Computed values

amorphous InGaZnO4 with a low mass density of 4.75 g cm⁻³, In atom (bonded to 5 O; to 4 O without the defect; 3.30 Å from the defect) at an O vacancy (charge +2; the missing O was bonded to 1 In, 1 Ga and 1 Zn; nearest metals Zn at 2.3 Å, In at 3.3 Å, Ga at 3.3 Å and In at 3.6 Å) / r2SCAN (remark: not checked against measurements; a learned potential made the glass; without the cell's charged background, about 0.2 eV higher per unit of positive charge; with the core hole its sign may differ) / initial-state chemical shift of the In 1s binding energy from its mean in the defect-free film 0.85 eV / In 1s BE shift (initial state only, same atom, defective minus pristine) 0.41 eV